{"formula": "Ge5Si3", "sg": "Pmm2", "case": "+0.75% uniaxial strain along [100]", "xc": "MACE-MPA-0 (machine-learned potential)", "energy relative to the unstrained cell [meV/atom]": 0.441, "uniaxial stress, positive in tension [GPa]": 0.850}
{"formula": "SiSn", "sg": "#51", "case": "+1.5% biaxial strain in the (001) plane", "xc": "GFN1-xTB (tight binding)", "energy relative to the unstrained cell [meV/atom]": 2.758, "mean in-plane stress, positive in tension [GPa]": 1.129}
{"formula": "ScPb2TaO6", "sg": "Amm2", "case": "+2% biaxial strain in the (001) plane, other dimensions held", "xc": "PET-OMat-S (machine-learned potential)", "energy relative to the unstrained cell [meV/atom]": 9.518, "mean in-plane stress, positive in tension [GPa]": 5.082}
{"formula": "Fe₃Co₃Zn₂C₂", "sg": "#99", "case": "-2% biaxial strain in the (001) plane", "xc": "SevenNet-l3i5 (machine-learned potential)", "energy relative to the unstrained cell [meV/atom]": 8.520, "mean in-plane stress, positive in tension [GPa]": -6.673}
{"formula": "SnS2", "case": "sheet, +3% biaxial strain in its plane", "xc": "LDA", "energy relative to the unstrained cell [meV/atom]": 18.52, "mean in-plane stress, positive in tension [N/m]": 2.511}
{"formula": "ScInO3", "sg": "R32", "case": "+0.5% uniaxial strain along [1-100]", "xc": "GGA-PBEsol", "energy relative to the unstrained cell [meV/atom]": 0.194, "uniaxial stress, positive in tension [GPa]": 0.964}
{"formula": "GeSi₅", "sg": "#12", "case": "-1.5% uniaxial strain along [001], other dimensions held", "xc": "GGA-PBE", "energy relative to the unstrained cell [meV/atom]": 3.005, "uniaxial stress, positive in tension [GPa]": -3.106}
{"formula": "MnCoNi₂", "sg": "#47", "case": "-0.5% uniaxial strain along [001]", "xc": "CHGNet 0.3.0 (machine-learned potential)", "energy relative to the unstrained cell [meV/atom]": 0.143, "uniaxial stress, positive in tension [GPa]": -0.788}
{"formula": "zincblende gallium(III) antimonide", "case": "+1.6% uniaxial strain along [001]", "xc": "r²SCAN", "energy relative to the unstrained cell [meV/atom]": 1.473, "uniaxial stress, positive in tension [GPa]": 1.034}
{"formula": "PdAu4Cu3Sn4", "sg": "C2/m", "case": "+0.8% uniaxial strain along [010]", "xc": "PET-OMAD-S (machine-learned potential)", "energy relative to the unstrained cell [meV/atom]": 0.278, "uniaxial stress, positive in tension [GPa]": 0.677}
{"formula": "Ta3Nb2C5", "sg": "C2/m", "case": "+2% biaxial strain in the (001) plane", "xc": "MACE-MPA-0 (machine-learned potential)", "energy relative to the unstrained cell [meV/atom]": 18.92, "mean in-plane stress, positive in tension [GPa]": 12.92}
{"formula": "BST 50/50", "sg": "#225", "case": "-4.5% biaxial strain in the (001) plane, other dimensions held", "xc": "GGA-PBE", "energy relative to the unstrained cell [meV/atom]": 75.38, "mean in-plane stress, positive in tension [GPa]": -23.79}
{"formula": "silicon(IV) oxide", "sg": "#33", "case": "-3% biaxial strain in the (001) plane", "xc": "non-SCC DFTB (tight binding)", "energy relative to the unstrained cell [meV/atom]": 4.197, "mean in-plane stress, positive in tension [GPa]": -1.644}
{"formula": "wurtzite aluminium antimonide", "sg": "#186", "case": "+2.4% biaxial strain in the (11-20) plane", "xc": "GGA-PBE", "energy relative to the unstrained cell [meV/atom]": 10.92, "mean in-plane stress, positive in tension [GPa]": 2.381}
{"formula": "zincblende gallium monoarsenide", "case": "+6.75% shear strain between [110] and [001]", "xc": "optB88-vdW", "energy relative to the unstrained cell [meV/atom]": 16.88, "shear stress [GPa]": 3.326}
{"formula": "Zr2S2SeTe", "case": "sheet, +6% biaxial strain in its plane", "xc": "PET-MAD-S 1.6 (machine-learned potential)", "energy relative to the unstrained cell [meV/atom]": 70.08, "mean in-plane stress, positive in tension [N/m]": 3.966}
{"formula": "HgZn₄Se₄Te", "sg": "#44", "case": "-2.4% biaxial strain in the (001) plane", "xc": "Stillinger-Weber (force field)", "energy relative to the unstrained cell [meV/atom]": 9.430, "mean in-plane stress, positive in tension [GPa]": -2.528}
{"formula": "anatase titanium(IV) oxide", "sg": "#141", "case": "+1.2% uniaxial strain along [001]", "xc": "rev-vdW-DF2", "energy relative to the unstrained cell [meV/atom]": 0.509, "uniaxial stress, positive in tension [GPa]": 1.082}
{"formula": "CdZnSn2O6", "sg": "R3", "case": "+1.12% shear strain between [1-100] and [0001]", "xc": "SevenNet-l3i5 (machine-learned potential)", "energy relative to the unstrained cell [meV/atom]": 0.103, "shear stress [GPa]": 0.233}
{"formula": "PtH₄", "sg": "#109", "case": "+1% biaxial strain in the (001) plane", "xc": "PET-OMAD-S (machine-learned potential)", "energy relative to the unstrained cell [meV/atom]": 0.285, "mean in-plane stress, positive in tension [GPa]": 0.608}
{"formula": "monoclinic hafnium(IV) oxide", "case": "-0.5% biaxial strain in the (100) plane", "xc": "MACE-MPA-0 (machine-learned potential)", "energy relative to the unstrained cell [meV/atom]": 0.740, "mean in-plane stress, positive in tension [GPa]": -2.032}
{"formula": "Mg₃Se₂Te", "sg": "#156", "case": "-1.5% biaxial strain in the (0001) plane", "xc": "GGA-PBEsol", "energy relative to the unstrained cell [meV/atom]": 2.929, "mean in-plane stress, positive in tension [GPa]": -1.043}
{"formula": "rhombohedral bismuth iron oxide", "case": "-1% uniaxial strain along [0001]", "xc": "MACE-MPA-0 (machine-learned potential)", "energy relative to the unstrained cell [meV/atom]": 0.482, "uniaxial stress, positive in tension [GPa]": -1.192}
{"formula": "Zn₂SSe", "sg": "#156", "case": "+3% biaxial strain in the (0001) plane", "xc": "LDA", "energy relative to the unstrained cell [meV/atom]": 16.85, "mean in-plane stress, positive in tension [GPa]": 4.247}